First-principles data

With r²SCAN+rVV10, we obtain for Ca₆RhBi₂ in P-62m a mean Bader charge (Ca) of 1.27 e, a mean Bader charge (Rh) of -3.26 e and a mean Bader charge (Bi) of -2.19 e.
With DFT-r2SCAN, we obtain for Sr3Ir4Al4 in I-43m (remark: metallic, and in good metals electrons carry most of the heat) a bulk over shear modulus of 2.39, a longitudinal sound speed of 4.46 km/s, a transverse sound speed of 2.31 km/s, a mean sound speed of 2.59 km/s, a Debye temperature of 278 K and a minimum lattice thermal conductivity of 0.66 W/(m K).
With r²SCAN+rVV10 shifted to the HSE06 gap, we obtain for CsLi2Cl2F in Cmcm a refractive index at 589 nm (along a) of 1.57, a refractive index at 589 nm (along b) of 1.56 and a refractive index at 589 nm (along c) of 1.57.
Calculations on Sc₂PtAu in Fm-3m with DFT-r2SCAN yield an electrons per atom (filled shells, Sc 3d) of 1.8, a band centre from the Fermi level (filled shells, Sc 3d) of -2.75 eV, an electrons per atom (filled shells, Pt 5d) of 9.0, a band centre from the Fermi level (filled shells, Pt 5d) of -3.61 eV, an electrons per atom (filled shells, Au 5d) of 9.6 and a band centre from the Fermi level (filled shells, Au 5d) of -5.41 eV.
Calculations on ordered Hf₀.₅Zr₀.₅PdAuIn in P-4m2 with DFT-r2SCAN yield a permittivity at 633 nm (ε1) of 0.35 and a permittivity at 633 nm (ε2) of 13.
Calculations on Ba2VO4Cl in Pbcm with DFT-r2SCAN yield a mean Bader charge (Ba) of 1.64 e, a mean Bader charge (V) of 2.22 e, a mean Bader charge (O) of -1.17 e and a mean Bader charge (Cl) of -0.82 e.
With r²SCAN+rVV10, we obtain for ZrP₂S₆ in R3 an electrons per atom (filled shells, Zr 4d) of 2.6, an electrons per atom (filled shells, P 3p) of 2.9, an electrons per atom (filled shells, S 3p) of 4.5 and a band centre from the valence band top (filled shells, S 3p) of -2.22 eV.
Calculations on K2SbF6 in P42/mnm with DFT-r2SCAN yield a net moment of 0.00 μB/atom.